Simulation summary

Compound & Space group & Theory & B_0 [GPa] & observed \\
\hline
Al1 Mo1 Nb1 Ti1 & F-43m & SevenNet-0 (machine-learned potential) & 154 & - \\
cubic K3Sb & Fm-3m & GGA-PBEsol & 15 & - \\
α-cristobalite SiO2 & P41212 & GGA-PBE & 17 & bulk modulus = 16.4 GPa (α-cristobalite, 298 K, adiabatic) \\
YAuGa & P63/mmc & PET-OMat-S (machine-learned potential) & 84 & - \\